Calculated properties

PBEsol run on AlAuCuGa (space group Cmme) finished: lowest optical phonon at the zone centre (negative if imaginary) = 58.51 cm⁻¹
PET-OMat-S+D3(BJ) (machine-learned potential) run on MgB2Se2S2 (space group Cm) finished: energy of formation = -0.54 eV per atom